DFT results

Within HSE, Y3N2 (space group R-3m, rhombohedral) is found to have a volume of 18.4 Å³/atom.
Within HSEsol, ordered Ta0.5Nb0.5Co3Al2 (space group I4/mmm, tetragonal) (biaxially strained by -2.25% in the (001) plane) is found to have a volume of 11.4 Å³/atom.